Relaxed structures from a DFT study of these cases:
- the reaction Hf(CF3COO)* + F* + CF3COOH(g) → Hf(CF3COO)2* + HF(g) at a top Hf atom (originally bonded to 6 F; already out on the surface, 6.3 Å from its lattice site) on fluorinated monoclinic HfO2(-111), with 18.3 F per nm²
- the reaction Hf(CF3COO)2* + 2 F* → Hf vacancy + HfF2(CF3COO)2(g) at a top Hf atom (originally bonded to 6 F; already out on the surface, 6.3 Å from its lattice site) on fluorinated monoclinic HfO2(-111), with 18.3 F per nm²
- the reaction Hf* + 4 F* → Hf vacancy + HfF4(g) at a top Hf atom (originally bonded to 6 F; already out on the surface, 6.3 Å from its lattice site) on fluorinated monoclinic HfO2(-111), with 18.3 F per nm²
- the reaction Hf* + 4 F* + 2 CF3COOH(g) → Hf vacancy + HfF2(CF3COO)2(g) + 2 HF(g) at a top Hf atom (originally bonded to 6 F; already out on the surface, 6.3 Å from its lattice site) on fluorinated monoclinic HfO2(-111), with 18.3 F per nm²
- a top Hf atom (originally bonded to 6 F; already out on the surface, 6.3 Å from its lattice site) carrying 1 CF3COO (the surface has 1 F fewer) on fluorinated monoclinic HfO2(-111), with 18.3 F per nm²
- a top Hf atom (originally bonded to 6 F; already out on the surface, 6.3 Å from its lattice site) carrying 2 CF3COO (the surface has 2 F fewer) on fluorinated monoclinic HfO2(-111), with 18.3 F per nm²

They can include metastable forms and reference structures, such as a clean host or a free molecule. Learned potentials proposed many of the starting structures, and made any amorphous part.

A slab (C4F52Hf36O52), relaxed in r2SCAN+rVV10 with the first 48 atoms held:
144
Lattice="11.8704 0 0 -4.9449 11.0328 0 0 0 30" pbc="T T F"
F 9.338 1.95 6.002
F 3.736 5.632 6
F -1.868 9.308 6
F 6.496 1.331 6.55
F 0.893 5.012 6.549
F 7.156 8.689 6.55
F 2.478 2.904 6.79
F 8.741 6.584 6.793
F 3.136 10.257 6.793
F -0.059 2.375 6.91
F 6.208 6.051 6.912
F 0.603 9.726 6.913
F 7.902 3.656 7.112
F 2.297 7.333 7.113
F -3.308 11.009 7.113
F 10.588 0.273 7.436
F 4.982 3.952 7.436
F -0.624 7.63 7.437
O 4.238 0.622 7.831
Hf 9.644 2.478 7.787
O -1.368 4.301 7.831
Hf 4.039 6.155 7.787
O 4.898 7.978 7.832
Hf -1.566 9.832 7.787
Hf 6.326 0.195 8.047
Hf 0.721 3.875 8.045
Hf 6.986 7.552 8.046
Hf 3.796 2.488 8.232
Hf -1.809 6.166 8.234
Hf 4.457 9.844 8.233
F 8.348 0.873 8.5
F 2.743 4.551 8.499
F -2.862 8.229 8.502
Hf 0.484 0.349 8.714
Hf 6.749 4.027 8.713
Hf 1.143 7.705 8.713
F 1.806 2.053 8.871
O 5.873 2.157 8.941
F 8.072 5.729 8.873
O 0.267 5.835 8.941
F 2.467 9.407 8.875
O 6.533 9.512 8.942
O -0.677 2.062 9.205
O 5.588 5.74 9.205
O -0.017 9.419 9.206
O 8.494 3.226 9.455
O 2.889 6.904 9.455
O -2.716 10.583 9.456
O 3.801 2.927 10.192
O -1.791 6.59 10.167
O 4.481 10.294 10.155
O 6.587 0.227 10.476
O 0.989 3.816 10.504
O 7.295 7.562 10.472
O 0.225 0.265 10.821
O 6.486 3.936 10.816
O 0.848 7.616 10.802
Hf 5.486 1.999 11.109
Hf -0.08 5.639 11.101
Hf 6.149 9.316 11.077
O 4.877 7.762 11.163
O 4.193 0.435 11.275
Hf -0.288 2.312 11.339
O -1.388 4.075 11.297
Hf 5.989 6.001 11.276
Hf 0.374 9.67 11.266
Hf 8.545 3.469 11.515
Hf 2.922 7.134 11.507
O -1.584 9.044 11.55
Hf -2.681 10.833 11.493
O 9.646 1.678 11.554
O 4.078 5.357 11.59
Hf 8.339 0.119 11.687
Hf -2.827 7.465 11.701
Hf 2.753 3.829 11.786
O 2.398 9.208 11.927
O 8.051 5.529 11.982
O 1.751 1.834 12.099
O 1.67 5.583 12.178
O 7.261 1.929 12.337
O -3.992 9.258 12.338
O 5.047 10.146 12.607
O 4.441 2.856 12.694
O -1.175 6.458 12.658
O 6.106 6.427 13.317
O 0.415 9.951 13.302
O -0.23 2.659 13.502
O 3.445 7.569 13.529
O -2.358 10.958 13.619
O 8.882 3.721 13.674
O 2.987 10.958 13.804
F 6.435 3.862 13.909
O -3.175 7.367 13.885
F 0.003 0.09 13.952
O 2.406 3.585 13.975
F 0.77 7.499 13.952
Hf 2.135 9.056 14.039
Hf 7.813 5.511 14.058
Hf 1.472 1.706 14.165
F 5.646 1.249 14.324
Hf -3.587 9.386 14.547
Hf 4.924 10.637 14.548
O 9.647 1.541 14.604
Hf -1.109 7.059 14.621
F 6.151 8.803 14.581
Hf 7.629 1.99 14.652
Hf 4.532 3.295 14.662
F 0.115 5.065 14.717
O 4.081 5.204 14.857
Hf 4.862 7.022 14.904
O -1.602 8.959 14.964
Hf -0.621 10.694 14.956
F 3.417 1.623 15.179
Hf -1.367 3.298 15.189
F -2.291 5.476 15.29
F 3.776 9.149 15.43
Hf 2.05 4.915 15.585
F 1.479 0.177 15.747
F 6.709 5.931 15.667
F 1.076 9.622 15.676
F 0.81 2.894 15.777
F 2.374 6.838 15.786
F 6.005 2.879 15.989
F 8.551 3.297 16.032
F 7.686 0.79 16.165
F 7.981 8.599 16.254
F -0.35 6.999 16.391
F 3.282 3.626 16.495
O 5.721 10.764 16.486
F 4.87 7.27 16.786
F -0.681 10.973 16.828
O 10.726 1.932 16.915
O -1.012 4.386 17.071
C 10.769 0.736 17.24
O 1.129 4.944 17.426
C -0.095 4.868 17.745
C 10.957 0.457 18.751
F 6.367 10.235 18.97
F 0.018 1.273 19.248
C -0.456 5.394 19.152
F -1.71 5.826 19.181
F 9.797 0.704 19.37
F 0.358 6.374 19.519
F -0.328 4.376 20.017

A slab (C4F52Hf36O52), relaxed in r2SCAN+rVV10 with the first 48 atoms held:
144
Lattice="11.8704 0 0 -4.9449 11.0328 0 0 0 30" pbc="T T F"
F 9.338 1.95 6.002
F 3.736 5.632 6
F -1.868 9.308 6
F 6.496 1.331 6.55
F 0.893 5.012 6.549
F 7.156 8.689 6.55
F 2.478 2.904 6.79
F 8.741 6.584 6.793
F 3.136 10.257 6.793
F -0.059 2.375 6.91
F 6.208 6.051 6.912
F 0.603 9.726 6.913
F 7.902 3.656 7.112
F 2.297 7.333 7.113
F -3.308 11.009 7.113
F 10.588 0.273 7.436
F 4.982 3.952 7.436
F -0.624 7.63 7.437
O 4.238 0.622 7.831
Hf 9.644 2.478 7.787
O -1.368 4.301 7.831
Hf 4.039 6.155 7.787
O 4.898 7.978 7.832
Hf -1.566 9.832 7.787
Hf 6.326 0.195 8.047
Hf 0.721 3.875 8.045
Hf 6.986 7.552 8.046
Hf 3.796 2.488 8.232
Hf -1.809 6.166 8.234
Hf 4.457 9.844 8.233
F 8.348 0.873 8.5
F 2.743 4.551 8.499
F -2.862 8.229 8.502
Hf 0.484 0.349 8.714
Hf 6.749 4.027 8.713
Hf 1.143 7.705 8.713
F 1.806 2.053 8.871
O 5.873 2.157 8.941
F 8.072 5.729 8.873
O 0.267 5.835 8.941
F 2.467 9.407 8.875
O 6.533 9.512 8.942
O -0.677 2.062 9.205
O 5.588 5.74 9.205
O -0.017 9.419 9.206
O 8.494 3.226 9.455
O 2.889 6.904 9.455
O -2.716 10.583 9.456
O 3.801 2.927 10.192
O -1.791 6.59 10.168
O 4.481 10.294 10.154
O 6.587 0.227 10.475
O 0.99 3.815 10.504
O 7.295 7.562 10.472
O 0.225 0.265 10.821
O 6.486 3.936 10.816
O 0.848 7.616 10.802
Hf 5.486 1.999 11.108
Hf -0.08 5.639 11.101
Hf 6.149 9.316 11.077
O 4.877 7.762 11.164
O 4.194 0.435 11.276
Hf -0.288 2.312 11.339
O -1.388 4.076 11.298
Hf 5.988 6.001 11.277
Hf 0.374 9.67 11.265
Hf 8.545 3.469 11.516
Hf 2.922 7.133 11.507
O -1.585 9.043 11.547
Hf -2.681 10.833 11.493
O 9.646 1.679 11.553
O 4.078 5.357 11.589
Hf 8.339 0.119 11.686
Hf -2.828 7.465 11.701
Hf 2.752 3.829 11.787
O 2.398 9.208 11.926
O 8.05 5.529 11.983
O 1.751 1.833 12.099
O 1.67 5.583 12.178
O 7.261 1.929 12.335
O -3.992 9.257 12.337
O 5.047 10.147 12.606
O 4.442 2.857 12.694
O -1.173 6.461 12.658
O 6.103 6.424 13.319
O 0.412 9.944 13.302
O -0.23 2.657 13.502
O 3.443 7.567 13.53
O -2.359 10.956 13.619
O 8.883 3.721 13.674
O 2.985 10.957 13.801
F 6.437 3.858 13.915
O -3.176 7.366 13.884
F 0.003 0.089 13.952
O 2.407 3.584 13.975
F 0.775 7.492 13.963
Hf 2.134 9.056 14.038
Hf 7.811 5.511 14.059
Hf 1.472 1.704 14.165
F 5.644 1.244 14.319
Hf -3.589 9.384 14.547
Hf 4.922 10.636 14.548
O 9.646 1.539 14.603
Hf -1.11 7.057 14.623
F 6.149 8.801 14.575
Hf 7.628 1.987 14.652
Hf 4.531 3.291 14.662
F 0.113 5.063 14.72
O 4.084 5.199 14.866
Hf 4.859 7.02 14.909
O -1.604 8.957 14.966
Hf -0.622 10.691 14.957
F 3.416 1.62 15.179
Hf -1.368 3.295 15.189
F -2.294 5.477 15.292
F 3.772 9.151 15.429
Hf 2.051 4.912 15.589
F 1.478 0.176 15.747
F 6.707 5.927 15.669
F 1.076 9.623 15.675
F 0.81 2.892 15.776
F 2.391 6.833 15.796
F 6 2.867 15.991
F 8.548 3.295 16.032
F 7.686 0.786 16.164
F 7.977 8.597 16.253
F -0.348 6.999 16.393
F 3.277 3.62 16.498
O 5.723 10.76 16.484
F 4.889 7.301 16.785
F -0.681 10.973 16.828
O 10.73 1.929 16.914
O -1.016 4.384 17.07
C 10.781 0.732 17.237
O 1.124 4.945 17.425
C -0.102 4.878 17.74
C 10.989 0.447 18.744
F 6.473 10.246 18.947
C -0.475 5.435 19.131
F -1.713 5.913 19.122
F 0 1.31 19.252
F 9.817 0.615 19.367
F 0.365 6.392 19.504
F -0.406 4.428 20.014

A slab (C4F52Hf36O52), relaxed in r2SCAN+rVV10 with the first 48 atoms held:
144
Lattice="11.8704 0 0 -4.9449 11.0328 0 0 0 30" pbc="T T F"
F 9.338 1.95 6.002
F 3.736 5.632 6
F -1.868 9.308 6
F 6.496 1.331 6.55
F 0.893 5.012 6.549
F 7.156 8.689 6.55
F 2.478 2.904 6.79
F 8.741 6.584 6.793
F 3.136 10.257 6.793
F -0.059 2.375 6.91
F 6.208 6.051 6.912
F 0.603 9.726 6.913
F 7.902 3.656 7.112
F 2.297 7.333 7.113
F -3.308 11.009 7.113
F 10.588 0.273 7.436
F 4.982 3.952 7.436
F -0.624 7.63 7.437
O 4.238 0.622 7.831
Hf 9.644 2.478 7.787
O -1.368 4.301 7.831
Hf 4.039 6.155 7.787
O 4.898 7.978 7.832
Hf -1.566 9.832 7.787
Hf 6.326 0.195 8.047
Hf 0.721 3.875 8.045
Hf 6.986 7.552 8.046
Hf 3.796 2.488 8.232
Hf -1.809 6.166 8.234
Hf 4.457 9.844 8.233
F 8.348 0.873 8.5
F 2.743 4.551 8.499
F -2.862 8.229 8.502
Hf 0.484 0.349 8.714
Hf 6.749 4.027 8.713
Hf 1.143 7.705 8.713
F 1.806 2.053 8.871
O 5.873 2.157 8.941
F 8.072 5.729 8.873
O 0.267 5.835 8.941
F 2.467 9.407 8.875
O 6.533 9.512 8.942
O -0.677 2.062 9.205
O 5.588 5.74 9.205
O -0.017 9.419 9.206
O 8.494 3.226 9.455
O 2.889 6.904 9.455
O -2.716 10.583 9.456
O 3.801 2.927 10.192
O -1.791 6.589 10.168
O 4.481 10.294 10.154
O 6.587 0.227 10.476
O 0.989 3.815 10.504
O 7.295 7.562 10.473
O 0.225 0.265 10.821
O 6.487 3.936 10.816
O 0.848 7.616 10.802
Hf 5.486 1.999 11.108
Hf -0.081 5.639 11.101
Hf 6.149 9.316 11.077
O 4.877 7.762 11.164
O 4.194 0.435 11.277
Hf -0.288 2.312 11.338
O -1.388 4.076 11.299
Hf 5.989 6.001 11.277
Hf 0.374 9.67 11.266
Hf 8.545 3.469 11.516
Hf 2.922 7.133 11.507
O -1.585 9.043 11.547
Hf -2.681 10.833 11.493
O 9.646 1.679 11.552
O 4.078 5.357 11.589
Hf 8.339 0.119 11.686
Hf -2.827 7.465 11.702
Hf 2.753 3.829 11.786
O 2.398 9.208 11.926
O 8.05 5.529 11.983
O 1.752 1.833 12.099
O 1.67 5.583 12.178
O 7.262 1.929 12.336
O -3.993 9.257 12.338
O 5.047 10.147 12.606
O 4.443 2.857 12.694
O -1.173 6.461 12.658
O 6.103 6.423 13.319
O 0.411 9.943 13.302
O -0.23 2.656 13.502
O 3.443 7.567 13.53
O -2.36 10.955 13.62
O 8.883 3.722 13.674
O 2.984 10.956 13.801
F 6.437 3.859 13.914
O -3.176 7.366 13.885
F 0.002 0.088 13.955
O 2.408 3.585 13.973
F 0.775 7.492 13.962
Hf 2.133 9.056 14.038
Hf 7.811 5.511 14.059
Hf 1.473 1.705 14.164
F 5.644 1.243 14.319
Hf -3.589 9.384 14.546
Hf 4.921 10.636 14.548
O 9.645 1.539 14.6
Hf -1.109 7.056 14.625
F 6.148 8.8 14.574
Hf 7.628 1.986 14.652
Hf 4.532 3.292 14.662
F 0.113 5.063 14.714
O 4.083 5.2 14.864
Hf 4.859 7.02 14.909
O -1.604 8.956 14.967
Hf -0.623 10.69 14.958
F 3.417 1.621 15.177
Hf -1.369 3.296 15.186
F -2.295 5.477 15.295
F 3.771 9.151 15.43
Hf 2.049 4.912 15.587
F 1.479 0.179 15.748
F 6.706 5.928 15.669
F 1.075 9.624 15.676
F 0.817 2.899 15.774
F 2.389 6.832 15.798
F 6.002 2.867 15.99
F 8.551 3.291 16.033
F 7.686 0.784 16.163
F 7.976 8.6 16.254
F -0.341 6.994 16.39
F 3.279 3.62 16.495
O 5.733 10.753 16.482
F 4.888 7.299 16.786
F -0.685 10.972 16.829
O 10.75 1.924 16.901
O -1.012 4.378 17.069
C 10.835 0.728 17.222
O 1.128 4.937 17.431
C -0.091 4.833 17.757
C 11.203 0.468 18.703
F 0.478 1.102 18.977
F 6.402 10.211 18.951
C -0.452 5.277 19.192
F -1.667 5.81 19.221
F 10.243 0.965 19.487
F 0.425 6.152 19.663
F -0.439 4.185 19.972

A slab (C4F52Hf36O52), relaxed in r2SCAN+rVV10 with the first 48 atoms held:
144
Lattice="11.8704 0 0 -4.9449 11.0328 0 0 0 30" pbc="T T F"
F 9.338 1.95 6.002
F 3.736 5.632 6
F -1.868 9.308 6
F 6.496 1.331 6.55
F 0.893 5.012 6.549
F 7.156 8.689 6.55
F 2.478 2.904 6.79
F 8.741 6.584 6.793
F 3.136 10.257 6.793
F -0.059 2.375 6.91
F 6.208 6.051 6.912
F 0.603 9.726 6.913
F 7.902 3.656 7.112
F 2.297 7.333 7.113
F -3.308 11.009 7.113
F 10.588 0.273 7.436
F 4.982 3.952 7.436
F -0.624 7.63 7.437
O 4.238 0.622 7.831
Hf 9.644 2.478 7.787
O -1.368 4.301 7.831
Hf 4.039 6.155 7.787
O 4.898 7.978 7.832
Hf -1.566 9.832 7.787
Hf 6.326 0.195 8.047
Hf 0.721 3.875 8.045
Hf 6.986 7.552 8.046
Hf 3.796 2.488 8.232
Hf -1.809 6.166 8.234
Hf 4.457 9.844 8.233
F 8.348 0.873 8.5
F 2.743 4.551 8.499
F -2.862 8.229 8.502
Hf 0.484 0.349 8.714
Hf 6.749 4.027 8.713
Hf 1.143 7.705 8.713
F 1.806 2.053 8.871
O 5.873 2.157 8.941
F 8.072 5.729 8.873
O 0.267 5.835 8.941
F 2.467 9.407 8.875
O 6.533 9.512 8.942
O -0.677 2.062 9.205
O 5.588 5.74 9.205
O -0.017 9.419 9.206
O 8.494 3.226 9.455
O 2.889 6.904 9.455
O -2.716 10.583 9.456
O 3.81 2.9 10.168
O -1.791 6.592 10.172
O 4.472 10.265 10.182
O 6.611 0.198 10.505
O 1.001 3.886 10.488
O 7.262 7.568 10.499
O 0.21 0.253 10.826
O 6.478 3.921 10.818
O 0.873 7.607 10.816
Hf 5.5 1.97 11.101
Hf -0.107 5.654 11.096
Hf 6.156 9.342 11.131
O -1.404 4.104 11.242
O 4.206 0.419 11.28
Hf -0.301 2.326 11.318
Hf 5.973 5.992 11.288
O 4.865 7.774 11.272
Hf 0.373 9.673 11.302
O 9.635 1.682 11.534
Hf 8.541 3.473 11.5
O 4.012 5.363 11.51
Hf 2.927 7.154 11.492
O -1.578 9.042 11.526
Hf -2.682 10.822 11.52
Hf 8.384 0.095 11.749
Hf 2.769 3.792 11.704
Hf -2.853 7.485 11.713
O 1.751 1.856 11.989
O 8.028 5.523 11.963
O 2.426 9.192 11.997
O 7.25 1.891 12.349
O 1.622 5.584 12.351
O -3.956 9.265 12.359
O 4.457 2.868 12.635
O -1.139 6.544 12.657
O 5.076 10.179 12.691
O 5.98 6.208 13.328
O -0.251 2.689 13.375
O 0.412 9.916 13.353
O 2.602 0.041 13.627
O 8.882 3.715 13.6
O 3.209 7.318 13.594
O 2.385 3.624 13.847
O -3.24 7.271 13.822
F 0.132 0.133 13.942
O 3.015 10.931 13.912
Hf 1.46 1.792 14.056
F 6.421 3.678 14.129
Hf 7.713 5.42 14.05
Hf 2.125 9.1 14.09
F 0.77 7.364 14.301
F 6.207 8.529 14.332
F 5.464 1.294 14.396
Hf 7.647 1.911 14.536
F -0.132 4.998 14.499
O 9.672 1.516 14.596
Hf 2.049 5.609 14.555
Hf -1.275 6.938 14.625
Hf 4.402 3.262 14.653
Hf -3.622 9.27 14.721
Hf 5.152 10.632 14.732
O -1.532 8.852 14.85
O 4.048 5.179 14.872
Hf 4.868 7.001 15.078
Hf -0.737 10.694 15.09
Hf -1.417 3.284 15.225
F 3.954 9.036 15.261
F 3.156 1.799 15.387
F 9.39 5.448 15.373
F 0.412 2.31 15.728
F 6.612 5.865 15.681
F 1.047 9.585 15.717
F 8.374 3.35 15.887
F 2.741 7.033 15.908
F 6.722 10.117 15.966
F -2.762 10.656 15.969
F 7.203 1.099 16.187
F 1.749 4.669 16.207
F 8.26 8.022 16.181
F 5.316 3.127 16.321
O -0.464 6.62 16.55
O 4.56 11.022 16.75
F 4.519 0.166 16.875
F 5.193 7.506 16.863
O -0.819 4.443 16.986
O 10.163 2.116 17.072
C -0.41 5.577 17.274
C 9.652 1.034 17.428
F 1.286 6.56 18.592
C 0.206 5.79 18.677
C 9.158 0.993 18.894
F 8.34 2.022 19.115
F 0.529 4.634 19.235
F 3.575 10.896 19.162
F -0.706 6.407 19.441
F 10.213 1.102 19.712

A slab (C4F52Hf36O52), relaxed in r2SCAN+rVV10 with the first 48 atoms held:
144
Lattice="11.8704 0 0 -4.9449 11.0328 0 0 0 30" pbc="T T F"
F 9.338 1.95 6.002
F 3.736 5.632 6
F -1.868 9.308 6
F 6.496 1.331 6.55
F 0.893 5.012 6.549
F 7.156 8.689 6.55
F 2.478 2.904 6.79
F 8.741 6.584 6.793
F 3.136 10.257 6.793
F -0.059 2.375 6.91
F 6.208 6.051 6.912
F 0.603 9.726 6.913
F 7.902 3.656 7.112
F 2.297 7.333 7.113
F -3.308 11.009 7.113
F 10.588 0.273 7.436
F 4.982 3.952 7.436
F -0.624 7.63 7.437
O 4.238 0.622 7.831
Hf 9.644 2.478 7.787
O -1.368 4.301 7.831
Hf 4.039 6.155 7.787
O 4.898 7.978 7.832
Hf -1.566 9.832 7.787
Hf 6.326 0.195 8.047
Hf 0.721 3.875 8.045
Hf 6.986 7.552 8.046
Hf 3.796 2.488 8.232
Hf -1.809 6.166 8.234
Hf 4.457 9.844 8.233
F 8.348 0.873 8.5
F 2.743 4.551 8.499
F -2.862 8.229 8.502
Hf 0.484 0.349 8.714
Hf 6.749 4.027 8.713
Hf 1.143 7.705 8.713
F 1.806 2.053 8.871
O 5.873 2.157 8.941
F 8.072 5.729 8.873
O 0.267 5.835 8.941
F 2.467 9.407 8.875
O 6.533 9.512 8.942
O -0.677 2.062 9.205
O 5.588 5.74 9.205
O -0.017 9.419 9.206
O 8.494 3.226 9.455
O 2.889 6.904 9.455
O -2.716 10.583 9.456
O 3.797 2.9 10.187
O -1.796 6.574 10.179
O 4.475 10.286 10.17
O 6.606 0.191 10.483
O 1.007 3.88 10.53
O 7.254 7.555 10.483
O 0.209 0.259 10.803
O 6.475 3.937 10.816
O 0.883 7.615 10.825
Hf 5.487 1.977 11.096
Hf -0.122 5.668 11.132
Hf 6.162 9.325 11.093
Hf -0.286 2.308 11.237
O 4.211 0.414 11.258
O -1.388 4.083 11.293
Hf 5.97 5.997 11.306
O 4.858 7.786 11.259
Hf 0.376 9.673 11.318
Hf 8.53 3.507 11.523
O 4.008 5.362 11.529
Hf 2.931 7.159 11.499
O -1.562 9.027 11.539
Hf -2.668 10.806 11.485
O 9.65 1.698 11.588
Hf 8.365 0.114 11.723
Hf 2.773 3.783 11.78
Hf -2.851 7.456 11.752
O 1.771 1.816 12.015
O 8.006 5.55 11.997
O 2.439 9.217 12.027
O 7.226 1.891 12.296
O -3.972 9.258 12.304
O 1.643 5.604 12.37
O 5.105 10.209 12.647
O 4.5 2.872 12.695
O -1.179 6.513 12.664
F -0.163 2.587 13.301
O 5.931 6.261 13.353
O 0.461 10.019 13.377
O 8.651 3.682 13.597
O 3.247 7.357 13.612
O -2.264 10.943 13.559
O 8.042 0.002 13.923
O 2.38 3.643 13.9
O -3.264 7.323 13.869
Hf 1.513 1.589 14.091
Hf 7.629 5.404 14.121
F 0.763 7.472 14.092
Hf 2.157 9.128 14.126
O 0.193 0.054 14.233
Hf 7.685 2.099 14.456
F 0.002 5.1 14.488
Hf 1.975 5.651 14.55
F 6.136 8.72 14.511
F 9.775 1.66 14.628
Hf -3.542 9.326 14.561
Hf 5.188 10.729 14.6
F 5.662 1.33 14.66
Hf 4.5 3.357 14.701
O 6.441 3.756 14.683
Hf -1.27 6.824 14.719
O 3.982 5.245 15.015
O -1.526 8.816 14.951
F 3.339 1.679 15.127
Hf 4.828 7.071 15.126
Hf -0.697 10.647 15.093
F 3.941 9.186 15.354
F 9.238 5.507 15.47
F 6.633 6.201 15.736
F 0.732 2.298 15.781
F 1.109 9.671 15.755
F 2.528 7.157 15.855
F -2.776 10.806 15.887
F 7.821 1.754 16.325
F 7.846 8.631 16.269
F 1.634 4.684 16.413
F -0.286 6.801 16.372
O 10.669 0.05 16.627
O 4.493 3.137 16.806
F 4.503 0.206 16.898
F 4.889 7.431 16.979
F -1.067 3.974 17.084
Hf 0.621 3.325 17.624
C 11.02 0.401 17.778
O 2.609 2.513 17.827
C 3.849 2.629 17.757
O -0.235 1.442 18.099
F 5.92 1.923 18.694
F 4.52 9.926 18.719
F 6.634 9.463 18.913
C 5.729 10.443 18.92
C 4.664 2.205 19.002
F 0.787 4.139 19.31
F 4.105 1.168 19.61
F 4.654 3.254 19.846
F 10.698 0.017 20.102

A slab (C4F52Hf36O52), relaxed in r2SCAN+rVV10 with the first 48 atoms held:
144
Lattice="11.8704 0 0 -4.9449 11.0328 0 0 0 30" pbc="T T F"
F 9.338 1.95 6.002
F 3.736 5.632 6
F -1.868 9.308 6
F 6.496 1.331 6.55
F 0.893 5.012 6.549
F 7.156 8.689 6.55
F 2.478 2.904 6.79
F 8.741 6.584 6.793
F 3.136 10.257 6.793
F -0.059 2.375 6.91
F 6.208 6.051 6.912
F 0.603 9.726 6.913
F 7.902 3.656 7.112
F 2.297 7.333 7.113
F -3.308 11.009 7.113
F 10.588 0.273 7.436
F 4.982 3.952 7.436
F -0.624 7.63 7.437
O 4.238 0.622 7.831
Hf 9.644 2.478 7.787
O -1.368 4.301 7.831
Hf 4.039 6.155 7.787
O 4.898 7.978 7.832
Hf -1.566 9.832 7.787
Hf 6.326 0.195 8.047
Hf 0.721 3.875 8.045
Hf 6.986 7.552 8.046
Hf 3.796 2.488 8.232
Hf -1.809 6.166 8.234
Hf 4.457 9.844 8.233
F 8.348 0.873 8.5
F 2.743 4.551 8.499
F -2.862 8.229 8.502
Hf 0.484 0.349 8.714
Hf 6.749 4.027 8.713
Hf 1.143 7.705 8.713
F 1.806 2.053 8.871
O 5.873 2.157 8.941
F 8.072 5.729 8.873
O 0.267 5.835 8.941
F 2.467 9.407 8.875
O 6.533 9.512 8.942
O -0.677 2.062 9.205
O 5.588 5.74 9.205
O -0.017 9.419 9.206
O 8.494 3.226 9.455
O 2.889 6.904 9.455
O -2.716 10.583 9.456
O 3.789 2.915 10.194
O -1.796 6.566 10.171
O 4.48 10.292 10.17
O 6.587 0.213 10.47
O 0.998 3.839 10.5
O 7.277 7.56 10.484
O 0.215 0.255 10.809
O 6.481 3.938 10.811
O 0.866 7.621 10.811
Hf 5.469 1.995 11.1
Hf -0.076 5.639 11.1
Hf 6.153 9.321 11.095
O 4.87 7.772 11.194
O 4.195 0.43 11.279
Hf -0.267 2.295 11.258
O -1.371 4.074 11.329
Hf 5.966 5.99 11.273
Hf 0.363 9.684 11.303
Hf 8.547 3.48 11.505
O 4.04 5.356 11.545
Hf 2.911 7.133 11.49
O -1.579 9.045 11.547
Hf -2.68 10.849 11.519
O 9.646 1.683 11.575
Hf 8.35 0.115 11.709
Hf -2.844 7.471 11.715
Hf 2.749 3.793 11.827
O 8.023 5.528 11.998
O 2.398 9.246 11.97
O 1.752 1.833 12.072
O 1.668 5.585 12.248
O 7.218 1.901 12.289
O -3.971 9.264 12.335
O -1.155 6.534 12.624
O 4.475 2.871 12.719
O 5.094 10.186 12.655
F -0.258 2.439 13.344
O 5.969 6.279 13.341
O 0.438 10.012 13.378
O 3.411 7.561 13.485
O 8.718 3.63 13.606
O -2.286 10.92 13.64
O -3.21 7.306 13.841
O 8.037 0.025 13.912
O 2.331 3.604 13.987
F 0.86 7.425 14.031
Hf 7.707 5.362 14.065
Hf 2.158 9.139 14.068
Hf 1.45 1.618 14.264
F -0.024 4.944 14.277
O -4.748 11.016 14.304
Hf 7.69 2.097 14.457
O 6.429 3.79 14.522
F 6.193 8.666 14.494
Hf -3.514 9.298 14.532
Hf -1.167 6.795 14.592
Hf 5.199 10.676 14.615
F 5.652 1.324 14.681
Hf 4.486 3.325 14.718
Hf 4.764 7.039 14.844
F 9.725 1.576 14.918
O 3.958 5.235 14.928
O -1.472 8.735 14.997
Hf 1.8 5.394 15.08
Hf -0.691 10.616 15.134
F 3.337 1.675 15.3
F 3.915 9.175 15.333
F 9.364 5.476 15.391
F 6.749 6.26 15.697
F 1.144 9.621 15.74
F 2.659 7.13 15.799
F 0.673 2.218 15.886
F -2.776 10.636 15.969
F 0.152 6.414 16.128
F 7.88 8.387 16.303
F 7.636 2.108 16.365
O 5.772 10.426 16.626
F 1.968 4.437 16.67
O 4.946 3.34 16.803
F 5.036 7.523 16.833
F 4.53 0.056 16.946
C 5.605 3.924 17.699
O 5.904 5.134 17.73
Hf 6.831 7.096 17.845
C 6.233 10.273 17.787
F 8.594 6.421 17.901
F 10.61 1.52 18.148
O 6.586 9.21 18.322
C 11.348 0.528 18.637
F 0.765 0.884 18.607
F 5.912 1.784 18.714
C 6.054 3.081 18.92
F 7.331 3.35 19.202
F 6.419 6.973 19.669
F 10.992 0.302 19.898
F 5.301 3.44 19.97
